HSE06 ΔSCF on r2SCAN+rVV10 geometries predicts that a Si atom (in Cl2Si; bonded to 2 Cl, and to 2 O of the surface) of the adsorbed product of the step SiCl3* → SiCl2* + Cl* (earlier: Si2Cl6 dissociates at its bond to SiCl3; SiCl3 = trichlorosilyl) on bare (-111) surface of monoclinic ZrO2 (adsorbate coverage of 0.75 per nm²) (remark: its lab check passed, but had no case like this; the product may have lower forms) has a core-level Si 2p3/2 binding energy (from the vacuum level of the adsorbate-free surface, calibrated to one measured line) of 107.31 eV.
PBEsol ΔSCF on r2SCAN+rVV10 geometries gives a Si atom (bonded to 3 C and Cl) of intact adsorbed SiMe3Cl on fluorinated wurtzite ZnO(10-10) (F coverage 11.9 nm⁻²) (adsorbate coverage of 0.75 per nm²) (remark: its lab check passed, but had no case like this; the surface is metastable, as it has a lower form; at best metastable, as a reacted form is lower; a bond of the surface opens) a core-level Si 2p3/2 binding energy (from the vacuum level of the adsorbate-free surface, calibrated to one measured line) of 107.65 eV.
PBEsol ΔSCF on r2SCAN+rVV10 geometries gives a surface Si atom (bonded to 3 C, and to O of the adsorbate; level with the adsorbate-free surface's top heavy atom; one of 2 alike) beside reacted acetylacetone (enol) (split into C5H7O2 (on C and Si) and H (on C)) on unterminated 4H-SiC(11-20) surface (adsorbate coverage of 0.93 per nm²) (remark: other products may be lower) a core-level Si 2p3/2 binding energy (from the vacuum level of the adsorbate-free surface, calibrated to one measured line) of 105.45 eV and a core-level Si 2p3/2 binding-energy shift (relative to the substrate's own line) of -0.11 eV.
r2SCAN ΔSCF on r2SCAN+rVV10 geometries gives a surface Si atom (bonded to 3 N, and to F of the adsorbate; 0.2 Å below the adsorbate-free surface's top heavy atom) beside reacted hexafluorobutadiene (split into C2F3 (on N and Si), C2F2 (on N and Si) and F (on Si)) on β-Si3N4 (0001) surface without adsorbates (adsorbate coverage of 0.67 per nm²) (remark: its lab check passed, but had no case like this; the surface is metastable, as it has a lower form; other products may be lower) a core-level Si 2p3/2 binding energy (from the vacuum level of the adsorbate-free surface, calibrated to one measured line) of 107.87 eV, a core-level Si 2p3/2 binding-energy shift (relative to the substrate's own line) of 1.06 eV, an initial-state part of the Si 2p3/2 shift (relative to the substrate's own line) of 0.72 eV and a final-state (screening) part of the Si 2p3/2 shift (relative to the substrate's own line) of 0.34 eV.
r2SCAN ΔSCF on r2SCAN+rVV10 geometries gives a surface Si atom (bonded to F and 2 Si, and to C of the adsorbate; 1.4 Å below the adsorbate-free surface's top heavy atom) beside reacted hexafluorobutadiene (split into C4F5 (on Si) and F (on Si)) on dimerized Si(100) (2×1) with a monolayer of F, one on each dimer atom (adsorbate coverage of 0.85 per nm²) (remark: its lab check passed, but had no case like this; other products may be lower) a core-level Si 2p3/2 binding energy (from the vacuum level of the adsorbate-free surface, calibrated to one measured line) of 107.09 eV, a core-level Si 2p3/2 binding-energy shift (relative to the substrate's own line) of 1.55 eV, an initial-state part of the Si 2p3/2 shift (relative to the substrate's own line) of 0.93 eV and a final-state (screening) part of the Si 2p3/2 shift (relative to the substrate's own line) of 0.62 eV.
PBEsol ΔSCF on r2SCAN+rVV10 geometries gives a surface Si atom (bonded to Si and Ge, and to 2 O of the adsorbate; 0.8 Å below the adsorbate-free surface's top heavy atom) beside reacted RuO4 (split into ORu (on Ge and Si), 2 × O (on Ge and Si) and O (on Si)) on adsorbate-free (100) surface of Si0.5Ge0.5 with p(2×2)-ordered tilted dimers (adsorbate coverage of 0.82 per nm²) (remark: its lab check passed, but had no case like this; one random arrangement of the alloy; other products may be lower) a core-level Si 2p3/2 binding energy (from the vacuum level of the adsorbate-free surface, calibrated to one measured line) of 104.74 eV and a core-level Si 2p3/2 binding-energy shift (relative to the substrate's own line) of 0.45 eV.
r2SCAN ΔSCF on r2SCAN+rVV10 geometries gives a surface Si atom (bonded to 4 Ti and Si, and to Ru of the adsorbate; level with the adsorbate-free surface's top heavy atom) beside intact adsorbed RuCp2 on clean C54-TiSi2(001) (adsorbate coverage of 0.64 per nm²) (remark: its lab check passed, but had no case like this; the thin slab distorts; the surface is metastable, as it has a lower form; partly dissociated, with a bond stretched by over 18%; a bond of the surface opens) a core-level Si 2p3/2 binding energy (from the Fermi level, calibrated to one measured line) of 99.01 eV, a core-level Si 2p3/2 binding-energy shift (relative to the substrate's own line) of 0.04 eV, an initial-state part of the Si 2p3/2 shift (relative to the substrate's own line) of -0.03 eV and a final-state (screening) part of the Si 2p3/2 shift (relative to the substrate's own line) of 0.07 eV.
PBEsol ΔSCF on r2SCAN+rVV10 geometries predicts that a Si atom (bonded to 2 F, and to N of the surface) of intact adsorbed SiF2 on clean TiN(100) (adsorbate coverage of 0.86 per nm²) (remark: its lab check passed, but had no case like this) has a core-level Si 2p3/2 binding energy (from the Fermi level, calibrated to one measured line) of 101.38 eV.